DFT results

With RPBE, we obtain for GB diffusion of Ti in the Σ5 (310)[001] symmetric tilt GB of fcc Ir (remark: the same calculation in r2SCAN missed its lab check; may depend on the cell's width) a Ti interstitial/interstitialcy migration energy, [1-30] direction of 0.98 eV.